DFT results

reaction Ir(Me-amd)* → Ir* + Me-amd* on Al/Ir-terminated IrAl(110), Me-amd: N,N'-dimethylacetamidinate / rev-vdW-DF2 / Ir–N distance in the transition state, breaking bond: 2.91 Å / modulus of the imaginary harmonic frequency of the transition structure on a rigid slab: 83 cm-1 / net charge on the adsorbate at the saddle point (Bader partitioning): -1.50 e / change in forward activation energy on including zero-point energy: 0.02 eV
gas-phase dissociative ionization e⁻ + Si(O)MeCl → SiMeCl + O⁺ + 2 e⁻ / B2GP-PLYP-D3(BJ)//ωB97X-D3(BJ) (remark: not checked against measurements) / 0 K thermochemical threshold energy: 19.80 eV
2-atom Al cluster on the bare, p(2×2)-reconstructed Si(100) surface with buckled dimers, most favorable adsorption geometry found, cluster unreacted with the surface / rev-vdW-DF2 (remark: the same calculation in r2SCAN+rVV10 missed its lab check) / E_b = [n E_adatom/slab − E_cluster/slab − (n − 1) E_slab]/n: 0.51 eV / energy cost of splitting off one atom as an isolated adatom: 1.03 eV / E_f/atom, referenced to the bulk metal: -0.11 eV / average binding energy per atom of the supported cluster, free-atom reference (positive = bound): 3.46 eV
gas-phase reaction Ag(tfac) → Ag + tfac, tfac: trifluoroacetylacetonato / CCSD(T)//PBE0-D3(BJ) (remark: not checked against measurements) / ΔH_diss(298 K) of the bond: 253.7 kJ/mol
a 3-atom Mo cluster on bare RuO2(110), lowest form found, unreacted with the surface / r²SCAN+rVV10 (remark: this method missed its lab check; a much lower form may have been missed; rests on an intact structure that is metastable against reacting with the surface; the slab's magnetism may be an artefact) / energy cost of splitting off one atom as an isolated adatom: 1.15 eV
CO on Mo(321), surface cell area 1.11 nm² / rev-vdW-DF2 / average adsorption energy per adsorbate at a coverage of 16.2 nm⁻² (negative if bound): -1.56 eV
a single Mo adatom on Co(0001) with Pb in a quarter of its top layer / r²SCAN+rVV10 (remark: not checked against measurements; the adatom is metastable, as it's lower once it enters or rearranges the surface; the added element's arrangement is assumed) / adatom migration barrier for hopping in the most favourable direction: 0.965 eV / energy barrier for the exchange mechanism with a surface atom: 1.183 eV
gas-phase dissociation OsCp⁺ → Os⁺ + Cp / ωB97M-V//ωB97X-D3(BJ) (remark: not checked against measurements) / reaction energy for dissociation at 0 K: 5.56 eV